Calculated properties

formula & space group & system & functional & remark & result \\
\hline
trigonal IrZr$_{6}$Te$_{2}$ & P31m, No. 157 & Ti substituting for Zr (Ti$_{\mathrm{Zr}}$) (14-fold site), 1 in 18 & DFT-HSE06 & - & density of states within about 0.4 eV of the Fermi level 0.491 states/eV per atom \\
cubic Cu$_{4}$AgCa & F-43m, No. 216 & neutral Ag on the Ca site (Ag$_{\mathrm{Ca}}$), 24-atom cell & DFT-PBEsol & - & density of states within about 0.4 eV of the Fermi level 0.334 states/eV per atom \\
Hf3Ti2C5 & C2/m & - & optB88-vdW & - & density of states within about 0.4 eV of the Fermi level 0.153 states/eV per atom \\
monoclinic In$_{9}$Mg$_{2}$Sr$_{3}$ & C2/m, No. 12 & neutral B in an interstitial position (B$_{\mathrm{i}}$), 28-atom cell & v2-sregTM & - & density of states within about 0.4 eV of the Fermi level 0.359 states/eV per atom \\
hexagonal Al$_{3}$RhSc$_{3}$Si$_{2}$ & P-62m, No. 189 & Sn substituting for Al (Sn$_{\mathrm{Al}}$), 1 in 9 & DFT-r2SCAN & - & density of states within about 0.4 eV of the Fermi level 0.359 states/eV per atom \\
rhombohedral Al$_{4}$Ni$_{2}$CoIr & R-3m, No. 166 & neutral Ni on the Ir site (Ni$_{\mathrm{Ir}}$), 32-atom cell & DFT-HSE06 & - & density of states within about 0.4 eV of the Fermi level 0.218 states/eV per atom; spin polarisation near the Fermi level 9.38 %; net spin moment of the cell 9.56 μB; largest spin moment on one atom 1.571 μB \\
orthorhombic Al$_{4}$ZnAg$_{3}$Sr$_{2}$ & C222, No. 21 & - & DFT-HSE06 & - & density of states within about 0.4 eV of the Fermi level 0.391 states/eV per atom \\
La3FeAl3Si2 & P31m & neutral La vacancy, 27-atom cell & DFT-PBEsol & doubtful: the cell isn't fully relaxed & density of states within about 0.4 eV of the Fermi level 0.617 states/eV per atom; spin polarisation near the Fermi level -2.39 %; net spin moment of the cell 0.207 μB; largest spin moment on one atom 1.616 μB \\
triclinic ordered Mg$_{0.75}$Zn$_{0.25}$Ga & P-1, No. 2 & - & HSEsol & - & density of states within about 0.4 eV of the Fermi level 0.302 states/eV per atom \\
K3WS4 & I-43m & neutral W vacancy, 32-atom cell & DFT-r2SCAN & doubtful: the average over energy may be far from the value at the Fermi level itself, and can even change the other way & density of states within about 0.4 eV of the Fermi level 0.410 states/eV per atom \\
tetragonal ZrYN$_{2}$ & P4/mmm, No. 123 & neutral Y vacancy (V$_{\mathrm{Y}}$), 32-atom cell & mBEEF & - & density of states within about 0.4 eV of the Fermi level 0.173 states/eV per atom \\
orthorhombic Mo$_{2}$TiWS$_{8}$ & Pmm2, No. 25 & neutral Mo self-interstitial (Mo$_{\mathrm{i}}$), 24-atom cell & HSE06+D3(BJ) & doubtful: the cells may differ in a second way, such as a distortion that only some of them made, so their differences needn't come from the stated change & density of states within about 0.4 eV of the Fermi level 0.174 states/eV per atom \\
cubic LaMg$_{4}$Sr & F-43m, No. 216 & Zn substituting for Mg (Zn$_{\mathrm{Mg}}$), 1 in 16 & DFT (LDA) & - & density of states within about 0.4 eV of the Fermi level 0.859 states/eV per atom \\
monoclinic W$_{3}$ZrHf$_{2}$C$_{6}$ & C2/m, No. 12 & neutral W vacancy (V$_{\mathrm{W}}$) (site 2 of 2), 24-atom cell & HSEsol & - & density of states within about 0.4 eV of the Fermi level 0.184 states/eV per atom \\
AlMn$_{2}$B$_{2}$ MAB phase & Cmmm, No. 65 & Sn substituting for Al (Sn$_{\mathrm{Al}}$), 1 in 5 & DFT-PBEsol & - & density of states within about 0.4 eV of the Fermi level 0.615 states/eV per atom; spin polarisation near the Fermi level 14.19 %; net spin moment of the cell 4.704 μB; largest spin moment on one atom 0.506 μB \\
tetragonal Al$_{2}$NiCoIr$_{2}$Zr$_{2}$ & P-4m2, No. 115 & neutral Zr vacancy (V$_{\mathrm{Zr}}$), 32-atom cell & DFT-r2SCAN & doubtful & density of states within about 0.4 eV of the Fermi level 0.475 states/eV per atom; spin polarisation near the Fermi level 16.23 %; net spin moment of the cell 2.69 μB; largest spin moment on one atom 1.512 μB \\
tetragonal Al$_{4}$Mg$_{8}$Ba & I4/mmm, No. 139 & neutral Ba self-interstitial (Ba$_{\mathrm{i}}$), 52-atom cell & DFT-PBEsol & - & density of states within about 0.4 eV of the Fermi level 0.432 states/eV per atom \\
tetragonal ZnPdYGe$_{2}$ & I-4m2, No. 119 & neutral Zn on the Pd site (Zn$_{\mathrm{Pd}}$), 25-atom cell & r²SCAN+D3(BJ) & - & density of states within about 0.4 eV of the Fermi level 0.251 states/eV per atom \\
NiSi2 & Fm-3m & Ru substituting for Si, 1 in 16 & OFR2 & - & density of states within about 0.4 eV of the Fermi level 0.367 states/eV per atom \\
trigonal Hf$_{2}$YBa$_{3}$O$_{9}$ & P-3m1, No. 164 & - & MN15-L & - & density of states within about 0.4 eV of the Fermi level 0.586 states/eV per atom \\
Ca4Nb4SnGe3 & Amm2 & - & DFT-HSE06 & - & density of states within about 0.4 eV of the Fermi level 0.482 states/eV per atom \\
orthorhombic Al$_{4}$Ga$_{3}$MgSr$_{2}$ & C222, No. 21 & Ba substituting for Sr (Ba$_{\mathrm{Sr}}$), 1 in 6 & DFT-PBEsol & - & density of states within about 0.4 eV of the Fermi level 0.285 states/eV per atom \\
monoclinic AsS & C2/m, No. 12 & neutral S vacancy (V$_{\mathrm{S}}$), 36-atom cell & rVV10 & - & density of states within about 0.4 eV of the Fermi level 0.175 states/eV per atom \\
tetragonal Al$_{4}$InPt$_{3}$Ca$_{2}$ & P-4m2, No. 115 & Hg substituting for In (Hg$_{\mathrm{In}}$), 1 in 4 & DFT-PBEsol & - & density of states within about 0.4 eV of the Fermi level 0.473 states/eV per atom \\